{"compound": "tetragonal ZnAuPd", "space_group": "I4mm, no. 107", "method": "HSE", "Debye characteristic temperature from elastic data [K]": 206.5}
{"compound": "tetragonal Al3Cu4Ti", "space_group": "I4/mmm, no. 139", "method": "r²SCAN", "lowest Γ-point phonon frequency excluding acoustic modes (imaginary reported as negative) [cm-1]": 114.5}
{"compound": "tetragonal Pb2AcKSe4", "space_group": "I4/mmm, no. 139", "method": "GGA-PBEsol", "remark": "doubtful", "average high-frequency dielectric constant": 12.14, "orientationally averaged refractive index in the long-wavelength limit": 3.484}
{"compound": "triclinic Bi4MgO8", "space_group": "P-1, no. 2", "system": "biaxial ε_∥ = -1%, (001) plane", "method": "HSE", "remark": "without LO-TO splitting", "top zone-centre optical mode [cm-1]": 596}
{"compound": "La4Sc", "space_group": "R-3m", "system": "at 0.5 GPa", "method": "HSE03", "calculated energy band gap [eV]": 0.00}
{"compound": "tetragonal Au2NbCd", "space_group": "P4/mmm, no. 123", "method": "WC", "electronic density of states near the Fermi level (within about 0.2 eV) [states/eV per atom]": 0.625, "avg. Fermi velocity v_F [10⁵ m/s]": 5.941}
{"compound": "tetragonal Ru4ZrSi3", "space_group": "P4/mmm, no. 123", "method": "r²SCAN+rVV10", "volume [Å³ per atom]": 13.4}
{"compound": "TiSiC2", "space_group": "R3m", "method": "GGA-PBEsol", "ΔH_f [eV per atom]": -0.09}
{"compound": "trigonal GaInSTe", "space_group": "P-3m1, no. 164", "system": "-1.5% (0001) biaxial strain, out-of-plane dimension fixed", "method": "LDA (VWN)", "calculated energy band gap [eV]": 0.00}
{"compound": "triclinic Al2BeTe3Se", "space_group": "P1, no. 1", "system": "uniaxial [100] strain of +3%", "method": "HSE", "calculated energy band gap [eV]": 2.45}
{"compound": "Ag2SnPbBr6", "space_group": "Cm", "system": "+2% biaxial strain in the (001) plane", "method": "GGA-PBEsol", "volume [Å³ per atom]": 35.5}
{"compound": "GaAl3P2Sb2", "space_group": "P-4m2", "method": "MS-B86bl", "hole effective mass (harmonic mean over directions) [m₀]": 0.236}
{"compound": "cubic AlCuPdRh", "space_group": "F-43m, no. 216", "system": "biaxial ε_∥ = +2%, (111) plane", "method": "HSE", "electronic density of states near the Fermi level (within about 0.2 eV) [states/eV per atom]": 0.160, "avg. Fermi velocity v_F [10⁵ m/s]": 10.04, "strain energy E_s [meV atom⁻¹]": 10.63, "average in-plane stress (tensile positive) [GPa]": 6.352}
{"compound": "rhombohedral Pt2MgCaO6", "space_group": "R3, no. 146", "method": "vdW-DF3-opt1", "hole effective mass (harmonic mean over directions) [m₀]": 1.956}
{"compound": "monoclinic SnBa2I6", "space_group": "C2/m, no. 12", "system": "in the unit cell of Sr2SnI6", "method": "HSE", "calculated energy band gap [eV]": 2.85}
{"compound": "orthorhombic Cu2SiS2Se", "space_group": "Imm2, no. 44", "method": "r²SCAN", "ΔH_f [eV per atom]": -0.50}
{"compound": "TiRhCu", "space_group": "C2/c", "method": "AM05", "remark": "doubtful: it includes the strain energy of another functional's geometry", "ΔH_f [eV per atom]": -0.45}
{"compound": "monoclinic BaCF", "space_group": "C2/m, no. 12", "system": "biaxial ε_∥ = +1.2%, (001) plane", "method": "r²SCAN", "remark": "without LO-TO splitting", "top zone-centre optical mode [cm-1]": 1904}
{"compound": "triclinic Ca2AsP3N8", "space_group": "P1, no. 1", "method": "BEEF-vdW", "ΔH_f [eV per atom]": -0.56}
{"compound": "tetragonal ZnCuIr2", "space_group": "P4mm, no. 99", "system": "uniaxial [100] strain of -0.75%", "method": "MACE-MPA-0 (machine-learned potential)", "remark": "without LO-TO splitting", "top zone-centre optical mode [cm-1]": 200}
{"compound": "hexagonal SiGe", "space_group": "P-6m2, no. 187", "system": "pressurized to 1.5 GPa", "method": "GFN1-xTB (tight binding)", "volume [Å³ per atom]": 22.8}
{"compound": "tetragonal PdRuHf2", "space_group": "P4/mmm, no. 123", "method": "GGA-PBEsol", "Debye characteristic temperature from elastic data [K]": 265.6}
{"compound": "cubic AlZnCuNi", "space_group": "F-43m, no. 216", "system": "in the unit cell of PdCuZnAl", "method": "r²SCAN", "electronic density of states near the Fermi level (within about 0.2 eV) [states/eV per atom]": 0.348, "avg. Fermi velocity v_F [10⁵ m/s]": 9.112, "largest local spin magnetic moment μ_spin [Bohr magnetons]": 0.000}
{"compound": "monoclinic AuGeAs2", "space_group": "C2/m, no. 12", "method": "HSE", "volume [Å³ per atom]": 20.2}